According to PET-OMat-S (machine-learned potential), monoclinic NiPd4Si8Ti3 [Pm] (-1.5% uniaxial strain along [100], other dimensions held) has a strain energy of 2.463 meV atom⁻¹ and an axial stress under uniaxial loading (tensile positive) of -3.679 GPa.
At the GLLB-SC level, triclinic GeO8Si2Ti [P-1] shows a calculated band gap Eg of 3.87 eV.